Computed values

Within HSE06, a pair made of a substitutional Zn dopant and a substitutional Zn dopant in Si (charge -1, spin 1/2, about C2h symmetry, nucleus: Si with 4 Si at 2.34 to 2.36 Å, 2.34 Å from the atom with the most spin, mean of 4 alike) (remark: probably depends on the cell's size) is found to have a site spin magnetisation (Voronoi-cell integration) of 0.015 electrons, a local p-channel spin population (PAW-sphere projection) of 0.006 electrons and a d-projected spin magnetization within the atom's PAW sphere of 0.001 electrons.

W at the Si position in 4H-SiC (4H polytype, charge -1, spin 3/2, on the hexagonal site of Si, about C3v symmetry, nucleus: Si with 4 C at 1.85 to 1.90 Å, 3.13 Å from the atom with the most spin, mean of 3 alike) was studied in DD-PBE0 on HSE06 geometries, where its site spin magnetisation (Voronoi-cell integration) equals 0.037 electrons.

Within HSE06, a pair made of B at the Ge position and a missing Si atom in zinc-blende SiGe (an ordered alloy, charge -1, spin 1, about C3v symmetry, nucleus: Ge with 4 Si at 2.40 to 2.41 Å, 4.08 Å from the atom with the most spin, mean of 3 alike) (remark: the ground state is unsure) is found to have a site spin magnetisation (Voronoi-cell integration) of 0.025 electrons, a PAW-sphere s spin population of the atom of 0.003 electrons, a local p-channel spin population (PAW-sphere projection) of 0.014 electrons and a d-projected spin magnetization within the atom's PAW sphere of 0.001 electrons.

A pair made of Ga at the Si position and N at the O position in alpha-quartz SiO₂ (space group P3₂21) (charge +1, spin 1/2, about C1 symmetry, nucleus: Si with 3 O at 1.59 to 1.63 Å and 1 N at 1.82 Å, 1.82 Å from the atom with the most spin) was studied in r²SCAN on HSE06 geometries, where its site spin magnetisation (Voronoi-cell integration) equals 0.005 electrons.

Within DD-PBE0 on HSE06 geometries, N at the O position in ferroelectric orthorhombic HfO₂ (charge 0, spin 1/2, on the O site with 3 Hf at a mean 2.10 Å, about C1 symmetry, nucleus: Hf with 6 O at 2.04 to 2.27 Å and 1 N at 2.18 Å, 2.18 Å from the atom with the most spin) (remark: the electron may be partly the host's own) is found to have a site spin magnetisation (Voronoi-cell integration) of -0.005 electrons.

Within HSE06, Ti at the Si position in beta-Si₃N₄ (charge -2, spin 1, about Cs symmetry, nucleus: Si with 4 N at 1.64 to 1.77 Å, 2.97 Å from the atom with the most spin, mean of 2 alike) is found to have a site spin magnetisation (Voronoi-cell integration) of 0.046 electrons, a PAW-sphere s spin population of the atom of 0.002 electrons, a local p-channel spin population (PAW-sphere projection) of 0.006 electrons and a d-projected spin magnetization within the atom's PAW sphere of 0.010 electrons.

A pair made of F at the O position and a missing Ge atom in rutile GeO₂ (charge -2, spin 1/2, about Cs symmetry, nucleus: O with 2 Ge at 1.77 to 1.78 Å, 2.79 Å from the atom with the most spin, mean of 2 alike) was studied in r²SCAN on HSE06 geometries, where its site spin magnetisation (Voronoi-cell integration) equals 0.037 electrons.

A pair made of F at the O position and a missing O atom in ZrHfO₄ (space group Pc) (polar orthorhombic phase, Hf and Zr in alternate (001) planes, charge 0, spin 1/2, on the O site with 2 Hf and 1 Zr at a mean 2.11 Å and the O site with 2 Hf and 2 Zr at a mean 2.19 Å, about C1 symmetry, nucleus: Zr with 7 O at 2.03 to 2.30 Å, 3.56 Å from the atom with the most spin) was studied in r²SCAN on HSE06 geometries, where its site spin magnetisation (Voronoi-cell integration) equals 0.006 electrons.

A pair made of Si at the Al position and a missing Al atom in α-Al₂O₃ (charge 0, spin 1, about C1 symmetry, nucleus: Si with 6 O at 1.75 to 1.88 Å, part of the defect, 3.8 Å from the atom with the most spin) was studied in HSE06, where its site spin magnetisation (Voronoi-cell integration) equals 0.000 electrons.

Within PBEsol on HSE06 geometries, O on P's site in zinc-blende InP (space group F-43m) (charge 0, spin 1/2, about Td symmetry, nucleus: P with 4 In at 2.55 to 2.58 Å, 4.09 Å from the atom with the most spin, mean of 12 alike) is found to have a site spin magnetisation (Voronoi-cell integration) of 0.021 electrons.

A pair made of a missing O atom and interstitial H in hafnon (HfSiO₄) (charge 0, spin 1/2, about Cs symmetry, nucleus: Hf with 7 O at 2.10 to 2.31 Å and 1 H at 2.33 Å, 3.66 Å from the atom with the most spin) was studied in r²SCAN on HSE06 geometries (remark: this charge is never the stable one), where its site spin magnetisation (Voronoi-cell integration) equals 0.191 electrons.

Within r²SCAN on HSE06 geometries, Ge at the N position in AlN (charge +2, spin 3/2, about C3v symmetry, nucleus: Al with 4 N at 1.85 to 1.94 Å and 1 Al at 2.61 Å, 4.63 Å from the atom with the most spin, mean of 3 alike) is found to have a site spin magnetisation (Voronoi-cell integration) of 0.010 electrons.

Within r²SCAN on HSE06 geometries, a pair made of C at the N position and C at the N position in Si₂N₂O (space group Cmc2₁) (charge +1, spin 1/2, about C1 symmetry, nucleus: Si with 1 O at 1.59 Å, 1 N at 1.70 Å and 2 C at 1.82 to 1.84 Å, 1.82 Å from the atom with the most spin) (remark: this charge is never the stable one) is found to have a site spin magnetisation (Voronoi-cell integration) of 0.018 electrons.